{"formula": "defect chalcopyrite Al2HgSe4(101) slab", "sg": "I-4, no. 82", "xc": "r2SCAN+rVV10", "surface energy σ [J/m^2]": 0.59}
{"formula": "Ca3Ni4VS8O32(42-3) slab", "sg": "C2/m, no. 12", "xc": "r2SCAN+U", "surface energy σ [J/m^2]": 0.65}
{"formula": "cuprite (Cu2O)", "case": "(111) face", "xc": "r²SCAN", "surface energy σ [J/m^2]": 0.84}
{"formula": "WBi2O6(110) slab", "sg": "Aea2, no. 41", "xc": "r²SCAN", "surface energy σ [J/m^2]": 0.66}
{"formula": "GaCu3Nb2(20-23) slab", "sg": "P63/mmc, no. 194", "xc": "r²SCAN", "surface energy σ [J/m^2]": 2.18}
{"formula": "Ga8Ir3Tb3(011) slab", "sg": "Immm, no. 71", "xc": "r²SCAN", "surface energy σ [J/m^2]": 1.37}
{"formula": "Pb4Sb3(0001) slab", "sg": "R-3m, no. 166", "xc": "r2SCAN+rVV10", "surface energy σ [J/m^2]": 0.35}
{"formula": "ZrTi3In2N2", "sg": "P3m1", "case": "(10-10) surface", "xc": "r²SCAN", "surface energy σ [J/m^2]": 1.51}
{"formula": "Pd3Te8(10-10) slab", "sg": "R-3, no. 148", "xc": "r²SCAN", "surface energy σ [J/m^2]": 0.28}
{"formula": "AgLa4Te3(111) slab", "sg": "P2/c, no. 13", "xc": "r²SCAN", "surface energy σ [J/m^2]": 0.66}
{"formula": "Ti4Zr4Pb7BaO24(110) slab", "sg": "Fmm2, no. 42", "xc": "r²SCAN", "surface energy σ [J/m^2]": 1.20}
{"formula": "ZrAl2Ge", "sg": "I4/mmm", "case": "(001) surface", "xc": "PBEsol", "surface energy σ [J/m^2]": 1.37}
{"formula": "Mo2Ba4LiN7(100) slab", "sg": "P2/c, no. 13", "xc": "r²SCAN", "remark": "perhaps lowered by a distortion", "surface energy σ [J/m^2]": 0.79}
{"formula": "TaCuS3(103) slab", "sg": "Pnma, no. 62", "xc": "r2SCAN+rVV10", "surface energy σ [J/m^2]": 0.43}
{"formula": "Co2HfB2(103) slab", "sg": "I4/mmm, no. 139", "case": "spin-paired calculation", "xc": "r²SCAN", "surface energy σ [J/m^2]": 2.87}
{"formula": "In5As3Se3(101) slab", "sg": "Cm, no. 8", "xc": "r²SCAN", "surface energy σ [J/m^2]": 0.52}